{"compound": "Ir(111), with a quarter layer of O in fcc hollows (2×2)", "system": "C atom (bonded to 3 F, and to O of the surface) of intact adsorbed CF3, coverage 0.98 per nm²", "method": "RPBE ΔSCF on r2SCAN+rVV10 geometries", "remark": "its lab check passed, but had no case like this; a bond of the surface opens", "C 1s core-level binding energy relative to EF (calibrated against one experimental peak) [eV]": 291.08}
{"compound": "the gas-phase dissociative electron attachment e⁻ + TiPh(OMe)3 → Ti(OMe)3⁻ + Ph", "method": "PBE0-D3(BJ)//ωB97X-D3(BJ)", "remark": "not checked against measurements", "reaction threshold energy from thermochemistry at 0 K [eV]": 2.86}
{"compound": "4H-carborundum", "system": "Os dopant on a Si site (Os(Si)), 4H polytype, charge -1, spin 1/2, on the hexagonal site of Si, about Cs symmetry, nucleus: Si with 4 C at 1.87 to 1.90 Å, 3.09 Å from the atom with the most spin", "method": "HSE06", "spin-up minus spin-down electron count in the atom's Voronoi cell [electrons]": 0.035, "s-orbital spin population in the atom's PAW sphere [electrons]": 0.003, "integrated p spin density inside the atomic PAW sphere [electrons]": 0.003, "d-orbital spin population in the atom's PAW sphere [electrons]": 0.006}
{"compound": "low-density a-InGaZnO₄ (ρ = 5.24 g/cm³)", "system": "O atom (bonded to 2 Ga and 1 Zn; 3.33 Å from the defect) at an O vacancy with one H 2.3 Å away (charge +1; as H on metal; the missing O was bonded to 1 In, 1 Ga and 1 Zn; the metals nearest to the vacant site are In at 2.1 Å, Zn at 2.4 Å, Ga at 3.3 Å, In at 3.5 Å and Zn at 3.7 Å)", "method": "HSE06 on r2SCAN geometries", "remark": "such values missed their lab check; a learned potential made the glass; includes a lasting rearrangement of the glass", "NQCC C_Q for ¹⁷O [MHz]": 5.39}
{"compound": "wurtzite gallium mononitride", "space_group": "P6₃mc, hexagonal", "system": "As-As pair (As(N)–As(N)), charge +1, spin 1/2, about Cs symmetry, nucleus: Ga with 3 N at 1.92 to 1.93 Å and 1 As at 2.29 Å, 2.29 Å from the atom with the most spin, mean of 2 alike", "method": "HSE06", "⁶⁹Ga quadrupole coupling constant [MHz]": 19.0, "quadrupolar asymmetry parameter ηQ": 0.07, "spin-up minus spin-down electron count in the atom's Voronoi cell [electrons]": 0.001, "s-orbital spin population in the atom's PAW sphere [electrons]": -0.001, "integrated p spin density inside the atomic PAW sphere [electrons]": -0.003, "d-orbital spin population in the atom's PAW sphere [electrons]": 0.002}
{"compound": "ordered Hf₀.₅Zr₀.₅O₂", "space_group": "Pc, monoclinic", "system": "Al-Ti pair (Al(Zr)–Ti(Hf)), atomically ordered alloy, global-minimum geometry for each charge state q", "method": "HSE06", "remark": "its two charges lie on unlike sites or axes; not checked against measurements", "double acceptor level (2-/-) above Ev [eV]": 3.98, "d(ET − EV)/dp, -1/-2 level [meV/GPa]": 24, "pressure dependence of the (-1/-2) level depth below EC, d(EC − ET)/dP [meV/GPa]": -13}
{"compound": "bare (111)-oriented palladium surface", "system": "ordered monolayer of the amine C4H11N (R-NH2 → RNH2*, R = butyl), grafting density 3.81 molecules/nm², 1 per simulation cell", "method": "optB88-vdW on rev-vdW-DF2 geometries", "remark": "not checked against measurements; r2SCAN+rVV10's magnetism here may be an artefact; noisy by about 0.05 eV", "work function of the bare surface [eV]": 5.59}
{"compound": "product complex for the gas-phase ligand-exchange reaction Nb(CH₃)₃Cl₂ + Zn(C₂H₅)₂ → Nb(C₂H₅)(CH₃)₃Cl + Zn(C₂H₅)Cl", "system": "calculated as a singlet", "method": "ωB97X-D3(BJ)", "MBO of the extra Cl–Zn bond between the two reactants": 0.50, "Hirshfeld group charge Q of the atoms originating from the first reactant [e]": -0.14}
{"compound": "glassy CaMgSi₂O₆", "system": "one H2O molecule, at the bottleneck in one periodic cell, closest contact 1.24 Å between H of the gas and O of the glass, opening centred 1.51 Å from the nearest atom of the undisturbed structure", "method": "r2SCAN on r2SCAN+rVV10 geometries", "remark": "not checked against measurements; a learned potential made the glass; bonds of the glass change; for the intact gas, which may also react with the glass; the gas reacts beyond the saddle; a lower path may be missing", "energy barrier for permeation from the gas phase to the highest saddle point on the most favourable path through the glass [eV]": 0.90, "overall diffusion barrier along the optimal minimum-energy path (MEP) through the glass, referenced to the lowest-energy site [eV]": 1.93}
{"compound": "amorphous In-Ga-Zn oxide (In:Ga:Zn = 10:1:1)", "system": "In atom (bonded to 5 O; 3.55 Å from the defect) at an O vacancy holding one H (charge +1; as H on metal; the missing O was bonded to 3 In and 1 Ga; nearest metals Ga at 1.9 Å, In at 2.3 Å, In at 2.5 Å, In at 2.8 Å and In at 3.5 Å)", "method": "HSE06 on r2SCAN geometries", "remark": "such values missed their lab check, which had only other elements; a learned potential made the glass", "C_Q (e²qQ/h) of ¹¹⁵In [MHz]": -373}
{"compound": "Zn₂SnO₄ (P₄₁₂₂) with In at 3.1×10²¹ cm⁻³ on 12.5% of Zn sites", "system": "periodic supercell, dopant charge state q = 0, site next to 4 O, undoped r2SCAN cell parameters, site point group 2, SOC not included", "method": "TASK on r2SCAN geometries", "remark": "the same calculation in HSE06 missed its lab check; another form is close in energy, and other methods may prefer it", "rigid-band blue shift of the absorption edge of the undoped host at the same electron density [eV]": 1.800, "optical effective mass of the undoped host in the rigid-band approximation at the same electron concentration [mₑ]": 0.619, "ħω_p (unscreened, undoped host in the RBA, equal electron density) [eV]": 2.62}
{"compound": "O-substituted 4H-SiC (P63mc, 2.78% of Si atoms replaced, dopant density 1.3×10²¹ cm⁻³)", "system": "neutral dopants in a periodic supercell, hexagonal site with 4 C neighbours, lattice fixed at the undoped host's r2SCAN values, site symmetry m, without spin-orbit coupling", "method": "r2SCAN", "remark": "not checked against measurements; another form is close in energy, and other methods may prefer it", "percentage contribution of oxygen to the conduction band minimum (CBM) [%]": 1.5, "spin splitting at the bottom of the conduction band (E_minority − E_majority) [eV]": 0.031}
{"compound": "C₂H₄(ads) on bare monoclinic-phase HfO₂(001)", "system": "adsorbed as the whole molecule, 0.95 per square nanometre", "method": "HSE06-D3//r2SCAN+rVV10", "remark": "the surface is metastable, as it has a lower form; a bond of the surface opens", "Ead (negative values indicate attraction to the surface) [eV]": -1.42}
{"compound": "h-BN", "space_group": "P63/mmc", "system": "Mg on B's site next to interstitial H, at the measured lattice, charge -1, spin 1/2, about Cs symmetry, nucleus: Mg with 4 N at 1.95 to 2.25 Å and 1 H at 2.07 Å, part of the defect, 2.36 Å from the atom with the most spin", "method": "PBEsol on HSE06 geometries", "remark": "this charge is never the stable one; the isotropic part lacks core polarization", "isotropic hyperfine constant a(²⁵Mg) [MHz]": -54.1, "²⁵Mg axial hyperfine parameter b (A∥ = a + 2b) [MHz]": -3.75}
{"compound": "reactant adduct in the vapor-phase protolysis step Ti(NH₂)₃I + NH₃ → Ti(NH₂)₄ + HI", "system": "calculated as a singlet", "method": "ωB97X-D3(BJ)", "entropy relative to the separated reactants at 298 K and 1 bar [J/(mol K)]": -138.0, "Hirshfeld group charge Q of the atoms originating from the first reactant [e]": -0.22}
{"compound": "rhodium monosilicide", "space_group": "Pnma, orthorhombic", "system": "vacancy-mediated migration of Sn, Si sublattice, paired with V_Si, lattice parameters b < a < c", "method": "RPBE on r2SCAN geometries", "remark": "not checked against measurements", "solute–vacancy binding energy (positive = attractive) [eV]": 0.32}
{"compound": "amorphous SiO₂ (1.4 free OH per nm²)", "system": "top Si atom (originally bonded to 4 O) carrying 2 tfac (the surface has 2 H on its O atoms; tfac = trifluoroacetylacetonate), surface area of 1.45 nm² per cell", "method": "r2SCAN+rVV10", "remark": "a state may be metastable; another Si also takes a fifth neighbour, which the equation doesn't show; one patch of a glass that a learned potential made; the site is in a strained three-membered ring; the surface is metastable, as it has a lower form", "outward atomic displacement of Si [Å]": 1.04, "CN of Si to the surface (remaining bonds, excluding ligands)": 1}
{"compound": "intermediate in the aqueous cleavage of the Ge-Ge bond of Ge(OH)-Ge at a corner of a ten-atom cage cut from germanium and capped with H, as on a (111) face (a cluster model of germanium) by OH⁻", "system": "3 further explicit waters, etchant at 1 mol/L, direct path with no adduct; at this point: with the bond broken and a new group on the center", "method": "B3LYP-D4/C-PCM", "Ge–Ge distance to the leaving group [Å]": 3.768}
{"compound": "In-Ga-Zn oxide (amorphous, 1:3:6 metal atomic ratio)", "system": "Zn atom (with a share of the trapped electrons; neighbours O at 1.97, 2.08 and 2.12 Å; nearest metal In at 2.59 Å; 4.32 Å from the defect) at interstitial H (charge -1; as a hydroxyl; nearest metals Zn at 2.4 Å, Zn at 2.4 Å, Ga at 2.6 Å, In at 2.7 Å and Ga at 3.0 Å)", "method": "r2SCAN ΔSCF", "remark": "not checked against measurements; a learned potential made the glass; metals trap two of the electrons, and in HSE06 such forms are almost never as stable as charge +1; includes a lasting rearrangement of the glass; without the cell's charged background, about 0.2 eV higher per unit of positive charge", "ΔEB(Zn 2p) with respect to the pristine-film Zn average [eV]": -0.12}
{"compound": "Si0.5Ge0.5(100)-(2×1), with one Cl on each dimer atom", "system": "one impact of a neutral 15 eV Ar atom, incident along the normal, aimed at a point 0.1 Å from the middle of the widest gap between the top atoms, on a line that passes 1.85 Å from Ge 1.2 Å below the top and 0.23 Å from Ge 2.5 Å below the top, slab at 0 K, at the moment of the greatest force on the projectile", "method": "PBEsol on r2SCAN geometries", "remark": "not checked against measurements; one trajectory, not a mean", "E_pot − E_pot(slab at rest, projectile at ∞) [eV]": 10.32}
{"compound": "gallium zinc oxide (amorphous, 2 Ga per 1 Zn)", "system": "Zn atom (bonded to 4 O; 3.81 Å from the defect) at an O vacancy (charge 0; the missing O was bonded to 2 Ga and 1 Zn; nearest metals Ga at 1.7 Å, Zn at 1.7 Å, Ga at 2.4 Å, Ga at 3.2 Å and Ga at 3.5 Å)", "method": "HSE06 on r2SCAN geometries", "remark": "such values missed their lab check; a learned potential made the glass", "⁶⁷Zn quadrupole coupling constant (C_Q) [MHz]": 17.0}
{"compound": "RuTi", "space_group": "Pm3̄m, cubic", "system": "Mg dopant on a Ti site (Mg(Ti)), Δμi ≤ 0 and vacancy E_f ≥ 0 as the only bounds on the rich limits, no limits from other compounds", "method": "PBEsol on r2SCAN geometries", "remark": "not checked against measurements; may not be converged with the cell's size", "dissolution energy of Mg from bulk Mg (Ru-rich) [eV]": -0.50, "dissolution energy of Mg from bulk Mg (Ti-rich) [eV]": 1.01}
{"compound": "aqueous cleavage of the Si-O bond of Si(OSi(OH)3)2(OH)-OSi(OH)3 (a cluster model of SiO2) by water (helped by H3PO4)", "system": "3 added explicit waters, c(etchant) = 1 mol/L, along the associative path", "method": "PBE0-D3(BJ)/SMD//B3LYP-D4", "remark": "this method missed its lab check; the change with temperature is unreliable", "log10 of the per-bond transition state theory rate in s⁻¹ at 80 °C in 1 M etchant": -0.5, "log10 of the per-bond transition state theory rate in s⁻¹ at 160 °C in 1 M etchant": -0.5}
{"compound": "bare GeO₂(110) in the rutile structure", "system": "ordered monolayer of the amine C4H11N (R-NH2 → RNH2*, R = butyl)", "method": "optB88-vdW on rev-vdW-DF2 geometries", "remark": "not checked against measurements; sensitive to the slab's thickness; a small difference, which magnifies errors; at one density or more, not every molecule is bonded to the surface", "reaction energy per additional molecule as coverage goes from 3.74 to 4.20 nm⁻² (negative if favourable) [eV]": -0.8}